Simulation summary

According to RPBE ΔSCF on r2SCAN+rVV10 geometries, a surface Cu atom (bonded to 8 Cu, and to O of the adsorbate; 0.1 Å above the adsorbate-free surface's top heavy atom; one of 4 alike) beside intact adsorbed OH on Cu(100) (clean surface) (coverage = 0.99/nm2) has a core-level Cu 2p3/2 binding energy (from the Fermi level, calibrated to one measured line) of 932.38 eV and a core-level Cu 2p3/2 binding-energy shift (relative to the substrate's own line) of -0.43 eV.